First-principles data

r2SCAN+rVV10 with HSE06 band edges predicts that Hg$_2$GeSe$_4$(001) (I$\bar{4}$) on top of GaAs(110) (F$\bar{4}$3m), coincidence cell 2 has a valence offset (film less substrate) of -1.19 eV and a conduction offset (film less substrate) of -1.37 eV.

r2SCAN+rVV10 with HSE06 band edges gives a BN/SiH heterobilayer (remark: this method failed a lab check: barrier for holes) a hole barrier from the lower sheet into the upper of 1.13 eV.

r2SCAN with HSE06 band edges predicts that WSi$_2$ on Si(111) has an electron barrier of 0.588 eV and a hole barrier of 0.531 eV. In the lab, WSi2 on Si shows a Schottky barrier for electrons of 0.65 eV (n-type Si, hexagonal WSi2 formed at 450 C, I-V) and a Schottky barrier for holes of 0.43 eV (p-type).

r2SCAN+rVV10 predicts that CdZnTe$_2$(112) (P$\bar{4}$m2) [zincblende (110)]/AlNbO$_4$(001) (C2/m), coincidence cell 2 has a work of separation of 0.203 J/m², a shortest distance across of 2.04 Å and an interface dipole of 0.494 eV.

DFT (r2SCAN) gives the Li-Ni-Zn compound LiNi$_4$Zn$_8$ [I4/mmm] a shear modulus of 52 GPa and a Young's modulus of 134 GPa.

r2SCAN+rVV10 gives Fm-3m Ag(111) on Pnma SrH2(001) a shortest distance across of 1.95 Å and an interface dipole of 2.52 eV.

r2SCAN+rVV10 predicts that Pd(100) (Fm$\bar{3}$m)/TaB(111) (Cmcm) has a work of separation of 4.96 J/m², a shortest distance across of 2.08 Å and a contact potential of 0.781 eV.

r2SCAN+rVV10 predicts that LaS(100) (Fm$\bar{3}$m)/La$_2$SiO$_5$(010) (P2$_1$/c) has a shortest distance across of 2.35 Å and an interface dipole of 0.0356 eV.

r2SCAN+rVV10 gives Au(111) (Fm$\bar{3}$m)/K$_3$AuO(110) (Pm$\bar{3}$m) a shortest distance across of 3.16 Å and an interface dipole of 3.23 eV.

r2SCAN+rVV10 gives Fe$_3$Si(111) (Fm$\bar{3}$m)/BaF$_2$(111) (Fm$\bar{3}$m) (remark: this method failed a lab check: work of separation) a work of separation of 0.665 J/m².

r2SCAN+rVV10 with HSE06 band edges gives P63/mmc Ta4AlC3(0001) on F-43m GaP(110) (remark: this method failed a lab check: a barrier's change between two metals on one substrate) an electron barrier of 0.793 eV and a hole barrier of 1.42 eV.

r2SCAN+rVV10 predicts that Al(111) (Fm$\bar{3}$m)/BaSiO$_3$(001) (P2$_1$2$_1$2$_1$), coincidence cell 2 (remark: this method failed a lab check: work of separation) has a work of separation of 0.802 J/m².

DFT (r2SCAN) gives Al$_3$Ca/a-SiO$_2$ (remark: a learned potential made the glass) an effective work function of 3.26 eV, a work function of the parted electrode of 2.73 eV and a unrelaxed work of separation of 1.47 J/m².

DFT (r2SCAN) gives Cu/V an interface energy of 0.600 J/m² and a work of separation of 3.61 J/m².

derived from HSE06 and from an estimate of the branch point (r2SCAN+rVV10) predicts that BaGe$_2$ (barium germanide) [Pnma] has a shifted height of the branch point above the conduction-band bottom of -0.682 eV.

r2SCAN+rVV10 predicts that Rh(001) on HfO2(101) (tetragonal zirconia structure) has a spacing of 1.63 Å.